First-principles data

According to the RPA on formation and cohesion (on r²SCAN's orbitals), MnGaGe (space group P4/nmm, #129) has a cohesive energy by the RPA of 3.16 eV per atom. At the the RPA on formation and cohesion (on r²SCAN's orbitals) level, Ba3Nb4O12 (space group Im-3m) shows a cohesive energy by the RPA of 6.33 eV per atom and a formation energy by the RPA of -3.03 eV per atom. According to the RPA on formation and cohesion (on r²SCAN's orbitals), Ti3ZnO (space group Cmcm, #63) has a cohesive energy by the RPA of 4.71 eV per atom. At the the RPA on formation and cohesion (on r²SCAN's orbitals) level, Na2Mg(SO4)2 (space group P-3, #147) shows a cohesive energy by the RPA of 4.24 eV per atom and a formation energy by the RPA of -2.05 eV per atom. At the the RPA on formation and cohesion (on r²SCAN's orbitals) level, ordered MgTe0.25Se0.75 (space group R3m, #160) shows a cohesive energy by the RPA of 3.25 eV per atom and a formation energy by the RPA of -1.40 eV per atom. At the the RPA on formation and cohesion (on r²SCAN's orbitals) level, Ca2IrGe2 (space group C2/m, #12) shows a cohesive energy by the RPA of 4.27 eV per atom and a formation energy by the RPA of -0.648 eV per atom. According to the RPA on formation and cohesion (on r²SCAN's orbitals), PtBe4Al (space group F-43m) has a cohesive energy by the RPA of 4.04 eV per atom and a formation energy by the RPA of -0.444 eV per atom. At the the RPA on formation and cohesion (on r²SCAN's orbitals) level, ordered ZrSe1.5S1.5 (space group Pm, #6) shows a cohesive energy by the RPA of 4.72 eV per atom. At the the RPA on formation and cohesion (on r²SCAN's orbitals) level, HfTiNi2H6 (space group Amm2) shows a cohesive energy by the RPA of 3.62 eV per atom. According to the RPA on formation and cohesion (on r²SCAN's orbitals), aluminum nitride (AlN) has a cohesive energy by the RPA of 5.61 eV per atom and a formation energy by the RPA of -1.61 eV per atom. As measured, AlN (P63mc) has a cohesive energy of 5.8 eV per atom (wurtzite) and a formation enthalpy of -318.4 kJ/mol (wurtzite, 300 K). At the the RPA on formation and cohesion (on r²SCAN's orbitals) level, Ba4AlSbO8 (space group Cmmm, #65) shows a cohesive energy by the RPA of 5.18 eV per atom and a formation energy by the RPA of -2.84 eV per atom. At the the RPA on formation and cohesion (on r²SCAN's orbitals) level, PdAg2 (space group P-3m1) shows a cohesive energy by the RPA of 3.05 eV per atom and a formation energy by the RPA of -0.03 eV per atom. According to the RPA on formation and cohesion (on r²SCAN's orbitals), rock-salt SrS (space group Fm-3m) has a cohesive energy by the RPA of 4.61 eV per atom and a formation energy by the RPA of -2.48 eV per atom. As measured, SrS (Fm-3m) has a cohesive energy of 212 kcal/mol (0 K) and a formation enthalpy of -452.3 kJ/mol (298 K). At the the RPA on formation and cohesion (on r²SCAN's orbitals) level, Nb2SiC (space group P63/mmc) shows a cohesive energy by the RPA of 6.99 eV per atom and a formation energy by the RPA of -0.617 eV per atom. According to the RPA on formation and cohesion (on r²SCAN's orbitals), cubic antiperovskite Mg3SbN has a cohesive energy by the RPA of 3.11 eV per atom and a formation energy by the RPA of -0.79 eV per atom. According to the RPA on formation and cohesion (on r²SCAN's orbitals), Cr2IrAl2B2 (space group Cmmm) has a cohesive energy by the RPA of 5.21 eV per atom and a formation energy by the RPA of -0.62 eV per atom.